First-principles data

Within PBE+U, Eu2CdSi3 [Fddd] is found to have a magnetic moment of 2.40 μ_B/atom.

cubic Cu₂CoSn [#225] was studied in AM05 (remark: not the ground state), where its magnetic moment equals 0.24 μ_B/atom.

tetragonal La₂MnCoPb₂ [#115] was studied in r2SCAN meta-GGA, where its magnetic moment equals 0.98 μ_B/atom.

Within r²SCAN+D3(BJ), orthorhombic copper gallium oxide [#65] (started as Cmmm (form 1)) is found to have a magnetic moment of 0.02 μ_B/atom.

A 2D sheet of cobalt(II) bromide was studied in GGA-PBE (remark: not the ground state; doubtful), where its magnetic moment equals 0.33 μ_B/atom.

Within DFT-LDA, trigonal NiPd [#164] is found to have a magnetic moment of 0.50 μ_B/atom.

Within GGA-PBE, trigonal TaCrC₂ [#156] (on the lattice of TaCrN2) is found to have a magnetic moment of 0.39 μ_B/atom.

rhombohedral Li₂Ni₃TaO₈ [#166] was studied in r2SCAN meta-GGA, where its magnetic moment equals 0.21 μ_B/atom.

cubic KRbMn₂F₆ [#225] was studied in rSCAN, where its magnetic moment equals 0.00 μ_B/atom.

trigonal FeHg₂F₆ [#164] was studied in PBE+U, where its magnetic moment equals 0.51 μ_B/atom.

Within r2SCAN meta-GGA, CsNdTe2 [R-3m] (remark: not the ground state) is found to have a magnetic moment of 0.75 μ_B/atom.

Within GGA-PBE, tetragonal CoIrAl₂ [#123] is found to have a magnetic moment of 0.07 μ_B/atom.

trigonal La₃Ti₂AlO₉ [#164] (+1.5% shear strain between [0001] and [11-20]) was studied in GGA-PBE, where its magnetic moment equals 0.06 μ_B/atom.

Within GGA-PBEsol, MnFe2Ni9 [P4/mmm] (-0.5% biaxial strain in the (001) plane) is found to have a magnetic moment of 1.18 μ_B/atom.

orthorhombic FeCo₃ [#47] (+2% uniaxial strain along [010]) was studied in GGA-PBEsol, where its magnetic moment equals 1.81 μ_B/atom.

Within GGA-PBEsol, orthorhombic MnFeCo₂Ni₄ [#25] (+3.6% uniaxial strain along [001], other dimensions held) is found to have a magnetic moment of 1.42 μ_B/atom.